gas-phase oxidative addition Ru(CH3)Cp(CO) + Si2H6 → Ru(SiH3)2(CH3)Cp(CO); ωB97X-D3(BJ); reaction entropy change ΔS at 298 K and a pressure of 1 bar -198.0 J/(mol K); zero-point vibrational energy contribution to the heat of reaction 18.3 kJ mol⁻¹